{"formula": "a-InGaZnO4 model prepared by cooling at 3 K/ps", "case": "O atom (bonded to 2 In and 2 Zn; 2.88 Å from the defect) at interstitial H (charge -1; as H on metal; nearest metals In at 1.9 Å, Zn at 1.9 Å, Zn at 2.5 Å, In at 3.2 Å and In at 3.3 Å)", "xc": "r²SCAN", "remark": "such values missed their lab check; a learned potential made the glass; usually not the lowest form at this charge; includes a lasting rearrangement of the glass", "quadrupole coupling C_Q of ¹⁷O [MHz]": 3.50, "field-gradient asymmetry η": 0.47}
{"formula": "gaseous SnF(dmamp)⁻", "case": "doublet, rearranged, anion of: (1-dimethylamino-2-methyl-2-propoxo)fluorotin", "xc": "ωB97X-D3(BJ)", "Sn-F distance [Å]": 2.042, "Sn-O distance [Å]": 2.063, "Sn-N distance [Å]": 4.572}
{"formula": "an extra Cu atom in amorphous SiO2 of ordinary density, built by bond switching", "case": "charge +1, mean over cells", "xc": "DD-PBE0 on r2SCAN geometries", "remark": "not checked against measurements; the glass is a bond-switching model", "barrier to migrate 10 Å from its lowest site [eV]": 0.74}
{"formula": "TiO2 (structure type α-PbO2) with Hf-for-Ti substitution at a level of 5 Hf per 8 f.u.", "case": "single quasirandom configuration, fully relaxed at zero pressure", "xc": "HSE06 on r2SCAN+rVV10 geometries", "remark": "the same calculation in r2SCAN+rVV10 missed its lab check; these methods wrongly put other TiO2 phases below rutile; the α-PbO2-type cell's phonons weren't tested", "energy relative to the rutile phase [meV per formula unit]": -19.9}
{"formula": "gas-phase dissociation IrCp(OH2) → Ir(OH2) + Cp", "xc": "PBE0-D3(BJ)//ωB97X-D3(BJ)", "remark": "not checked against measurements; includes a large, rough spin-orbit shift; a ground state's spin is unsure", "bond dissociation energy at 0 K [eV]": 3.49}
{"formula": "free-standing 2H-phase WS2 monolayer with one S atom replaced by CH3", "xc": "rev-vdW-DF2", "remark": "the same atoms are lower as another defect; not checked against measurements", "formation energy when neutral (from graphite, H2 gas and α-S) [eV]": 3.39}
{"formula": "C DB backed by three Si atoms near the 4H-SiC(0001)/Al2O3 interface", "case": "1.0 Å into the 4H-SiC from interface 2, the C face, (000-1), of 4H-SiC against Al2O3, total charge 0, reaction: among the atoms of C• + H2, a step that breaks C-H and Al-H and forms C-H, Al-H and Al-H", "xc": "r2SCAN+rVV10 + transition-state theory with a kT/h prefactor", "remark": "one path at one site in one model; a more direct path may be much lower; an end point may not be fully relaxed; more than one step, with one saddle converged; the same calculation in HSE06 missed its lab check", "log10 of the zero-point-corrected reverse rate per second (at 125 °C)": 3.5, "log10 of the zero-point-corrected reverse rate per second (at 400 °C)": 7.6}
{"formula": "acetone adsorbed on Si(100)-(2×1), with one OH and one H on each dimer, and every OH on the same side of the row", "case": "coverage 0.85 per nm², reacted: C3H7O (with H from the surface, on Si)", "xc": "r2SCAN+rVV10", "remark": "not checked against measurements; other products may be lower", "reactive adsorption energy from the gas (negative if exothermic) [eV]": -1.71}
{"formula": "ordered Ga0.25Al0.75P", "sg": "P-43m", "case": "molybdenum replacing aluminum, ordered compound, μ_i set to the pure elements", "xc": "HSE", "remark": "a hybrid suits this metal reservoir poorly; not checked against measurements", "formation energy with Fermi level in mid gap [eV]": 2.92, "most stable charge with Fermi level in mid gap [e]": 1, "formation energy with Fermi level at valence band top (charge +1) [eV]": 1.77, "formation energy with Fermi level at valence band top (charge 0) [eV]": 3.04, "formation energy with Fermi level at valence band top (charge -1) [eV]": 5.06}
{"formula": "CHNH2(a) → CNH2(a) + H(a) on the Rh(111) facet", "xc": "optB88-vdW//rev-vdW-DF2", "remark": "the same calculation in rev-vdW-DF2 missed its lab check", "activation barrier from the adsorbed reactant [eV]": 0.49}
{"formula": "the reaction CHCHCHCH(CH)O* → CHCHCHCH(C)O* + H* on Mo(111)", "xc": "harmonic transition-state theory on r2SCAN+rVV10//rev-vdW-DF2", "remark": "the same calculation in rev-vdW-DF2 missed its lab check on barriers", "log10 of the forward rate constant in s⁻¹ (200 °C)": 11.3, "log10 of the forward rate constant in s⁻¹ (300 °C)": 11.6, "log10 of the forward rate constant in s⁻¹ (400 °C)": 11.9, "log10 of the backward rate constant in s⁻¹ (300 °C, per site at unit coverages)": 4.5}
{"formula": "the gas-phase dissociative ionization e⁻ + CFI3 → CFI2⁺ + I + 2 e⁻", "xc": "r2SCAN-D4//ωB97X-D3(BJ)", "thermochemical threshold energy at 0 K [eV]": 9.31}
{"formula": "gas-phase reaction SeHF → SeH + F", "xc": "a collision-limit estimate on PBE0-D3(BJ)", "remark": "not checked against measurements", "log10 of an upper bound on the high-pressure rate constant in s⁻¹ (200 °C)": -19.0, "log10 of an upper bound on the high-pressure rate constant in s⁻¹ (300 °C)": -12.9, "log10 of an upper bound on the high-pressure rate constant in s⁻¹ (400 °C)": -8.6}
{"formula": "α-PbO2-type TiO2 with 1 Al for Ti and 1 P for Ti in 8 formula units", "case": "lowest arrangement found, stress-free", "xc": "HSE06 on r2SCAN+rVV10 geometries", "remark": "the same calculation in r2SCAN+rVV10 missed its lab check; these methods wrongly put other TiO2 phases below rutile; the α-PbO2-type cell's phonons weren't tested", "energy relative to the rutile phase [meV per formula unit]": 28.0}
{"formula": "Na-Al co-doped wurtzite ZnO with 4.17% Na and 4.17% Al on the cation sites", "case": "no applied stress, one SQS realization with cell contents Zn44Na2Al2O48", "xc": "r²SCAN", "remark": "not checked against measurements", "static permittivity perpendicular to c (at fixed strain)": 8.56, "static permittivity along c (at fixed strain)": 9.45}
{"formula": "gaseous Mo((CH3)3CN)2Cl2", "case": "10 Pa partial pressure, N2 buffer gas at 100 Pa", "xc": "unimolecular rate theory on ωB97M-V//PBE0-D3(BJ)", "remark": "this method missed its lab check on main-group rates", "log10 of an upper bound on the total one-step unimolecular decomposition rate in s⁻¹ (100 °C)": -14.7, "log10 of an upper bound on the total one-step unimolecular decomposition rate in s⁻¹ (200 °C)": -7.4, "log10 of an upper bound on the total one-step unimolecular decomposition rate in s⁻¹ (300 °C)": -2.6, "log10 of an upper bound on the total one-step unimolecular decomposition rate in s⁻¹ (400 °C)": 0.8, "temperature at which an upper bound on the total one-step unimolecular decomposition rate reaches 0.01 s⁻¹ [°C]": 315}
{"formula": "reaction B2* → 2 B* on Al-terminated Al3Ti(110)", "xc": "harmonic transition-state theory on r2SCAN+rVV10//rev-vdW-DF2", "remark": "the same calculation in rev-vdW-DF2 missed its lab check on barriers; the surface itself rearranges; the saddle has no imaginary mode on a rigid slab; a lower path, on which other bonds change too, may exist", "log10 of the backward rate constant in s⁻¹ (300 °C, per site at unit coverages)": 10.3}
{"formula": "beta-Si3N4", "case": "oxygen interstitial defect, charge -1, spin 1/2, about Cs symmetry, nucleus: Si with 1 O at 1.76 Å and 4 N at 1.77 to 1.92 Å, 1.76 Å from the atom with the most spin", "xc": "HSE", "remark": "this charge is never the stable one; the isotropic part lacks core polarization", "principal ²⁹Si hyperfine value (smallest in size) [MHz]": 27.5, "principal ²⁹Si hyperfine value (middle in size) [MHz]": 29.0, "principal ²⁹Si hyperfine value (largest in size) [MHz]": 29.1}
{"formula": "α-Al2O3", "sg": "R-3c", "case": "hydrogen interstitial defect, charge +1, C1 symmetry, local vibrational mode: the 2nd highest of 3, a bend or wag of H across its bond to O", "xc": "HSE06 at r2SCAN's lattice", "harmonic wavenumber [cm-1]": 1309}
{"formula": "Ga2O3 (amorphous)", "case": "Ga atom (bonded to 5 O; 2.46 Å from the defect) at interstitial H (charge -1; as a hydroxyl; nearest metals Ga at 2.4 Å, Ga at 2.5 Å, Ga at 2.5 Å, Ga at 2.6 Å and Ga at 2.7 Å)", "xc": "HSE06 on r2SCAN geometries", "remark": "such values missed their lab check; a learned potential made the glass; metals trap two of the electrons, and in HSE06 such forms are almost never as stable as charge +1; includes a lasting rearrangement of the glass", "quadrupole coupling C_Q of ⁷¹Ga [MHz]": -13.3}
{"formula": "V_O in amorphous In-Ga-O (In:Ga = 1:5 at. ratio)", "case": "180-atom model no. 3", "xc": "DD-PBE0 + transition-state theory with r2SCAN prefactors", "remark": "a learned potential made the glass; not checked against measurements; corrected for the glass's own relaxation", "log10 of the defect's diffusivity in cm²/s (at 100 °C, Fermi level at the conduction band minimum, with trapping at charge 0)": -37.0, "log10 of the defect's diffusivity in cm²/s (at 200 °C, Fermi level at the conduction band minimum, with trapping at charge 0)": -29.5, "log10 of the defect's diffusivity in cm²/s (at 300 °C, Fermi level at the conduction band minimum, with trapping at charge 0)": -24.6, "log10 of the defect's diffusivity in cm²/s (at 400 °C, Fermi level at the conduction band minimum, with trapping at charge 0)": -21.1}
{"formula": "gas-phase dissociative electron attachment e⁻ + Me2S → SMe⁻ + CH3", "case": "parent molecule: dimethyl sulfide", "xc": "PBE0-D3(BJ)//ωB97X-D3(BJ)", "remark": "not checked against measurements", "thermochemical threshold energy at 0 K [eV]": 1.35}
{"formula": "CaF2", "sg": "Fm-3m", "case": "fluorite, sheared on the (111) plane in the [11-2] direction, all other stresses relaxed to zero", "xc": "GGA-PBEsol", "true shear stress (at 1.4% shear strain) [GPa]": 0.65, "true shear stress (at 3.5% shear strain) [GPa]": 1.64, "true shear stress (at 7% shear strain) [GPa]": 3.27, "true shear stress (at 10.5% shear strain) [GPa]": 4.87, "true shear stress (at 14% shear strain) [GPa]": 6.35}
{"formula": "adsorbed ZrCl4 on clean GaN(10-10)", "case": "not dissociated, surface concentration 1.01E14 cm-2", "xc": "HSE06-D3//r2SCAN+rVV10", "remark": "not checked against measurements", "adsorption energy (negative if bound) [eV]": -4.55}